DFT results

crystal; space group; method; m_e* [m₀]
rhombohedral MgRb₄P₂; No. 166; r2SCAN; 0.25